When the gas-phase silylation Nb(CH3)3Cl2 + Si2H6 → Nb(SiH3)(CH3)3Cl + SiH3Cl is calculated with PBE0-D3(BJ)//ωB97X-D3(BJ) (remark: not checked against measurements), the Δ‡H at 298 K (singlet PES, referenced to separated reactants) is 152.2 kJ/mol.

When the gas-phase reaction InMe2(tBu) → InHMe2 + Me2C=CH2 is calculated with ωB97M(2)//PBE0-D3(BJ) (remark: not checked against measurements), the ΔH‡_298K for a single step is 155.6 kJ/mol.

We ran ωB97M-V//PBE0-D3(BJ) on the gas-phase reaction Mo(MeCp)(CO)2(NO) + NH3 → Mo(NH2)(CO)2(NO) + MeCpH (remark: not checked against measurements; the saddle lies below the separated products; the barrier from the reactants' complex may be much higher) and found that its enthalpy of activation at 298 K (one step, relative to separated reactants) is 165.6 kJ/mol, its one-step free-energy barrier at T = 298 K and p = 1 bar, measured from the isolated reactants is 210 kJ/mol, its one-step free-energy barrier at T = 500 K and p = 1 bar, measured from the isolated reactants is 242 kJ/mol and its one-step free-energy barrier at T = 700 K and p = 1 bar, measured from the isolated reactants is 273 kJ/mol.

We ran r2SCAN-D4//ωB97X-D3(BJ) on the gas-phase reaction MoOCl4 + Si(OH)(OSiH3)3 → MoO(OH)Cl3 + SiCl(OSiH3)3 (second reactant: a molecular model of a lone silanol; surface modeled: silica) (remark: not checked against measurements) and found that its Δ‡H at 298 K (singlet PES, referenced to separated reactants) is 53.4 kJ/mol.

We ran PW6B95-D3(BJ)//ωB97X-D3(BJ) on the gas-phase reaction Si(CH3)3(NHSi(CH3)3) + cyclo[OSiH2OSiH2OSiH2OSiH2] → Si(CH3)3(NHSiH2OSiH2OSiH2OSiH2OSi(CH3)3) (second reactant: a molecular model of a siloxane ring of four Si; surface modeled: silica) (remark: not checked against measurements) and found that its Δ‡H at 298 K (singlet PES, referenced to separated reactants) is 102.8 kJ/mol.

When the gas-phase reaction Pb(NEt2)2 → Pb(NHEt)(NEt2) + C2H4 is calculated with CCSD(T)//PBE0-D3(BJ) (remark: not checked against measurements), the ΔH‡_298K for a single step is 233.9 kJ/mol.

When the addition reaction WOCl₄ + CH₃OH → W(CH₃O)(OH)Cl₄ in the gas phase is calculated with PW6B95-D3(BJ)//ωB97X-D3(BJ) (ωB97X-V for some structures) (remark: not checked against measurements), the Δ‡H at 298 K (singlet PES, referenced to separated reactants) is 59.7 kJ/mol.

We ran CCSD(T)//PBE0-D3(BJ) on the gas-phase reaction TiI4 + SiH4 → TiHI3 + SiH3I (remark: not checked against measurements) and found that its enthalpy of activation at 298 K (one step, relative to separated reactants) is 110.6 kJ/mol.